DFT results

crystal & system & method & remark & segregation energy from the sixth atomic layer to the top atomic layer, negative if favourable [eV] & 6th-to-2nd-layer segregation energy, negative when segregation is favoured [eV] & 6th-to-3rd-layer segregation energy, negative when segregation is favoured [eV] & segregation energy from the sixth to the fourth atomic layer, negative if favourable [eV] \\
\hline
unpassivated clean GaN(10$\bar{1}$0) surface & neutral Sn atom on Ga's site, in-plane supercell area 1.32 nm² & r²SCAN+rVV10 & this method missed its lab check; the reference has a trapped carrier, so it depends on that one's depth & -1.83 & -0.82 & -0.32 & -0.28 \\